## SiPh(OMe)3 adsorbed on Si(100)-(2×1), with one H on each dimer atom, 0.42 intact molecules per nm²
r²SCAN+rVV10 results
net QTAIM charge of the adsorbate: -0.01 e
adsorption-induced vacuum level shift: -0.26 eV

## 2H-tungsten disulfide [P6_3/mmc, no. 194], point defect La_W, growth conditions chosen to minimise the dopant's formation energy, chemical potentials of -5.71 eV (La) and -1.92 eV (W) referenced to the elements
r²SCAN+rVV10 with HSE06 band edges results
remark: not converged with the cell's size; not checked against measurements
formation energy (charge 0, Fermi level at VBM): 6.08 eV
formation energy (charge -1, Fermi level at VBM): 6.49 eV
formation energy (charge -2, Fermi level at VBM): 7.26 eV
defect formation energy E^f for a mid-gap Fermi level: 5.68 eV

## N2H4 adsorbed on chlorinated monoclinic HfO2(-111), with 2.3 terminal Cl and 6.9 bridging Cl per nm², coverage 0.76 per nm², intact
rev-vdW-DF2//r²SCAN+rVV10 results
remark: not checked against measurements
adsorption energy, negative when adsorption is favourable: -0.67 eV

## SiI(CH3)2* → SiICH3* + CH3* on Cu(111)
r²SCAN+rVV10//rev-vdW-DF2 results
remark: not checked against measurements; an adsorbate has partly split
ΔE of reaction with adsorbates at infinite separation: 3.28 eV